formula  symmetry  system  observed  functional  remark  result
Mg2STe  P4/mmm  under 2 GPa  -  GLLB-SC  -  calculated direct band gap 3.002 eV
InF3  R-3c  -  band gap = 8.2 eV  PW91  -  calculated direct band gap 4.293 eV
zinc blende FeN  F-43m  uniaxial strain ∥ [110]: +1.6%, transverse dimensions constant  -  DFT-PBEsol  -  lowest zone-center optical phonon frequency (negative if imaginary) 627.2 cm⁻¹
Pb2Si3C4Ge  P3m1  -  -  LAK  -  mean density of states in a window of roughly ±0.2 eV centred on E_F 0.145 states/eV per atom
ZrNbSi2  Pmc2_1  -  -  DFT-PBE  doubtful: it includes the strain energy of another functional's geometry  formation energy -0.74 eV/atom
La4MnFe3O12  P-1  -  -  DFT-r2SCAN  -  calculated gap between occupied and unoccupied bands at the sampled k-points (may overestimate the band gap, reported as 0 below 0.1 eV) 0.12 eV
Ti2C  Fd-3m  +1.5% biaxial strain in the (001) plane  -  GFN1-xTB (tight binding)  -  atomic volume 12.9 Å^3/atom
NiAl2  P-3m1  -1.6% strain applied along the [0001] axis  -  PET-MAD-S 1.6 (machine-learned potential)  -  atomic volume 13.4 Å^3/atom
Co2AgPd  P-6m2  -  -  EAM (force field)  -  atomic volume 13.7 Å^3/atom
SnP3  R-3m  +1.5% strain applied along the [0001] axis  -  DFT-PBE  without LO-TO splitting  highest phonon wavenumber at q = 0 (without LO–TO splitting) 393 cm⁻¹
Mg2CdZnSe4  Pm  -  -  DFT-PBEsol  -  calculated density 4.385 g cm⁻³; mean nearest-neighbor separation 2.513 Å; a 7.215 Å; unit cell dimension b 4.170 Å; lattice constant c 7.244 Å; β (conventional cell) 109.6 °
YSc2In3N6  C2/m  -  -  DFT (LDA)  -  calculated direct band gap 0.393 eV
Al5GaN6  P31m  -  -  DFT-r2SCAN  doubtful: it includes the strain energy of another functional's geometry  formation energy -1.52 eV/atom
Sc2In3Ga3O12  R3  -  -  DFT-PBEsol  -  calculated density 6.143 g cm⁻³; mean nearest-neighbor separation 2.005 Å; a 5.284 Å; lattice constant c 28.02 Å; average Ga-site bond length (6 nearest neighbors) 2.036 Å
HfZrTiSiO8  P2  ε_biax = +2% in the (100) plane  -  DFT-r2SCAN  -  a 5.300 Å; unit cell dimension b 5.525 Å; lattice constant c 5.680 Å; calculated density 5.406 g cm⁻³; mean nearest-neighbor separation 1.889 Å; minimum first-shell coordination distance d_min of O 1.802 Å
KAlMo2O8  P-3m1  under 3 GPa  -  optB88-vdW  -  atomic volume 14.8 Å^3/atom